Calculated properties

Lu<sub>3</sub>AlO<sub>6</sub> (R-3), (21-34)-oriented surface by r²SCAN -> γ<sub>surf</sub> 1.5 J/m²
KLuGe<sub>2</sub>O<sub>6</sub> (C2/c), (11-1)-oriented surface by r2SCAN+rVV10 -> E<sub>vac</sub> − E<sub>VBM</sub> 5.8 eV
Sr7Al16GeSi16O64 (P1) by GGA-PBEsol -> mean atomic volume 14 Å³ per atom
A15 Mo<sub>3</sub>Ge (Pm-3n), (221)-oriented surface by r²SCAN -> electron work function 4.2 eV
V<sub>2</sub>AlN (P6<sub>3</sub>/mmc), (20-21)-oriented surface by r2SCAN+rVV10 -> γ<sub>surf</sub> 2.3 J/m²
CdInAsS (Pmn2<sub>1</sub>) by HSE -> computed energy band gap 0.8 eV
GeAs<sub>2</sub>Se<sub>4</sub> (R-3m), (0001)-oriented surface by r2SCAN+rVV10 -> E<sub>vac</sub> − E<sub>VBM</sub> 5.4 eV
Pt<sub>2</sub>ZnAl (P4/mmm), (102)-oriented surface by r²SCAN -> γ<sub>surf</sub> 1.3 J/m²